Ta(CH$_3$O)$_3$N on N-terminated ε-TaN(10-11) by rev-vdW-DF2 -> Ta–N bond length in the adsorbate 1.94 Å